First-principles data

orthorhombic yttrium silver selenide (Y2AgSe) (Cmcm, #63), (110) surface, t_film = 3.9 Å / r2SCAN+SOC / work function: 2.9 eV
tetragonal Ti4Rh5Al intermetallic (P4/mmm, #123), (101) surface, t_film = 11.5 Å / DFT (PBEsol) / work function: 3.9 eV
HfZrGe2 (Pmc21), (010) surface, 10.7 Å film / DFT (r2SCAN) / work function: 3.8 eV
rhombohedral platinum telluride (Pt3Te8) (R-3, #148), (0001) surface, t_film = 7.2 Å / hybrid DFT (HSE06) / work function: 4.9 eV
tetragonal LaRuNiGa2 intermetallic (P4/nmm, #129), (100) surface, t_film = 6.5 Å / DFT (r2SCAN) / work function: 3.9 eV
YbRu2Ge2 (I4/mmm), (100) surface, 8.4 Å film / DFT-LDA / work function: 4.5 eV
tetragonal U2Ni2Sn intermetallic (P4/mbm, #127), (100) surface, t_film = 10.0 Å / DFT (PBEsol) / work function: 3.5 eV
monoclinic PdAuAg4 intermetallic (C2/m, #12), (100) surface, t_film = 12.8 Å / r2SCAN+SOC (remark: doubtful) / work function: 4.2 eV